tetragonal Sc₂TiInN [P4/mmm] was studied in r2SCAN, where its absolute value of eQV_zz/h at the titanium nucleus equals 54.7 MHz, its maximum titanium nuclear quadrupole resonance (NQR) frequency equals 11.7 MHz, its EFG V_zz (In) equals -2.80 ×10²¹ V/m², its η_Q(In) equals 0.00, its absolute value of eQV_zz/h at the indium nucleus equals 52.2 MHz and its maximum indium nuclear quadrupole resonance (NQR) frequency equals 8.70 MHz.
Within r2SCAN+U, tetragonal PaUO₄ [P4/mmm] is found to have an E_form of -3.8 eV per atom.
hexagonal Sr₂PdAgP₂ [P6̄m2] was studied in r2SCAN, where its EFG V_zz (Sr) equals -1.89 ×10²¹ V/m², its η_Q(Sr) equals 0.00, its absolute value of eQV_zz/h at the strontium nucleus equals 13.9 MHz, its maximum strontium nuclear quadrupole resonance (NQR) frequency equals 2.32 MHz, its EFG V_zz (Ag) equals 21.3 ×10²¹ V/m² and its η_Q(Ag) equals 0.00.
BaAs2O6 [C2/c] was studied in r2SCAN, where its effective hole mass along a direction tilted 7° from the normal to the a–b plane equals 1.0 m₀ and its m_h at 7° to [100] equals 8.7 m₀.
monoclinic CrPd₂Au₆ [C2/m] was studied in r2SCAN, where its density of states at the Fermi level with spin-orbit coupling equals 0.35 per eV per atom.
K3ScU2O9 [P-3m1] was studied in r2SCAN, where its 5f orbital population per U atom (occupied states) equals 2.5, its barycentre of the filled part of the U 5f band referenced to the valence band edge E_v equals -1.97 eV, its 2p orbital population per O atom (occupied states) equals 4.7 and its barycentre of the filled part of the O 2p band referenced to the valence band edge E_v equals -1.95 eV.
Within r2SCAN+rVV10, tetragonal LiBaInSb₂ [I4̄m2] is found to have an average volume per atom of 30 Å³ per atom.
CsBa2Br5 [P21/c] was studied in r2SCAN+rVV10 shifted to the HSE06 gap, where its E_onset (direct absorption, α = 1/μm) equals 5.76 eV, its computed offset of the absorption onset above the band gap equals 0.13 eV, its E_onset (direct absorption, α = 10/μm) equals 6.34 eV, its absorption coefficient at 589 nm from direct transitions equals 0.00 per μm and its maximum theoretical PV efficiency for a 0.5-micrometer-thick absorber (direct absorption only) equals 0.0 %.